Compound; Symmetry; Case; Functional; Quadrupole coupling eQVzz/h of ⁶⁹Ga [MHz]; Net spin on the atom (in its Voronoi cell) [electrons]
wurtzite GaN; P63mc, no. 186; Sn on the Ga site neighboring Mn on the Ga site, charge +1, spin 2, about C1 symmetry, nucleus: Ga with 4 N at 1.94 to 1.95 Å, 3.12 Å from the atom with the most spin, mean of 2 alike; PBEsol on HSE06 geometries; 3.78; 0.015